Computed values

[DD-PBE0 on HSE06 geometries] diamond (carbon), Cᵢ-As_C complex, charge +2, spin 1/2, about Cs symmetry, nucleus: C with 3 C at 1.31 to 1.40 Å, part of the defect, 1.31 Å from the atom with the most spin: isotropic ¹³C hyperfine coupling a = -22.7 MHz, axial ¹³C hyperfine coupling b (A∥ = a + 2b) = -2.45 MHz, net spin on the atom (in its Voronoi cell) = 0.002 electrons